Calculated properties

Formula  System  Theory  Remark  E_act vs. separately adsorbed reactants [eV]
reaction Ir(cod)(Cp)* + H* → Ir(cod)* + CpH* on Ir(211)  cod: 1,5-cyclooctadiene  RPBE//rev-vdW-DF2  an adsorbate's ring lies on the surface, and has nearly left its metal; the saddle is only one stage's, and another may be higher; the barrier may be far too high, as the path may not begin at the reactant's lowest pose; DFT didn't follow the whole path  2.69
Rh(CH3)(CO)2 + H → Rh(CO)2 + CH4 reaction with all species adsorbed on Rh(100)  -  rev-vdW-DF2  this method missed its lab check; the saddle is only one stage's, and another may be higher; DFT didn't follow the whole path  0.51
reaction Ru(CO)5* + O* → Ru(CO)4* + CO2* on Ru(0001) precovered with 10.1 O per nm²  1.59 nm² surface supercell  optB88-vdW//rev-vdW-DF2  the same calculation in rev-vdW-DF2 missed its lab check on clean surfaces' barriers; an adsorbed state may be short-lived; the path may rise further; only an estimate, as no saddle converged  1.88